compound & symmetry & system & functional & result \\
\hline
ordered Ge$_{0.5}$Si$_{0.5}$O$_{2}$ & P2$_{1}$/c & (010) face, 6.5 Å thick film & HSE06@PBE & calculated minimum vertical band gap 4.884 eV \\
KMnS2 & C2/c & (001) surface, 12.2 Å film & PBE & mean nearest-neighbour (NN) spacing 2.451 Å; extent of the slab's atomic coordinates along the surface normal 11.47 Å; shortest nearest-neighbor distance 2.116 Å \\